Calculated properties

compound & system & theory & remark & calculated Γ-point band gap of the cell before the molecule is introduced [eV] \\
\hline
amorphous Hf2Si2O5N2 & reaction Hf-O + HBr → Hf-Br + H-O of one molecule with one Hf-O bond, at one 1.97 Å bond picked as typical, with the attacked Hf bonded to 4 O and 2 N, and the leaving O to 2 Hf at an angle of 132° to the bond & PBE0-D3(BJ) on r2SCAN+rVV10 geometries & a learned potential made the glass & 4.96 \\
amorphous HfSiO$_{4}$ network & reaction Hf-O + HBr → Hf-Br + H-O of one molecule with one Hf-O bond, at one 2.02 Å bond picked as typical, with the attacked Hf bonded to 6 O, and the leaving O to 3 Hf at angles of 113° and 147° to the bond & r2SCAN+rVV10 & a learned potential made the glass & 4.76 \\